Computed values

Formula	Space group	Functional	Result
CsZnTiCl6	C2	r²SCAN+U+rVV10	net magnetic moment μ 0.00 Bohr magnetons per atom
Mn2FeB2	No. 127	r²SCAN	average interband ε₂ between 800 and 2500 nm 54
BiCuZrS4	No. 74	r²SCAN	E_f -0.97 eV per atom
Ti2TaPd9	P4/mmm	r²SCAN	magnitude of the spin contribution to the titanium magnetic moment in the presence of SOC 0.52 Bohr magnetons